## ordered Na0.75Li0.25At (Cmmm, #65)
r2SCAN+rVV10 results
V/N: 34.1 A^3/atom

## Cu6La2Ba4O13 (Fmmm, #69)
r2SCAN results
V/N: 14.6 A^3/atom

## CuPd9Cr2 (P4/mmm, #123)
r2SCAN results
V/N: 14.6 A^3/atom

## V2Ru (C2/m)
r2SCAN results
V/N: 13.2 A^3/atom